First-principles data

Compound	Symmetry	Method	Minimum optical phonon frequency ω_min at the Γ point (imaginary modes negative) [1/cm]
Ag₂SbAlTe₄	C2, #5	PET-OMat-S (machine-learned potential)	27.83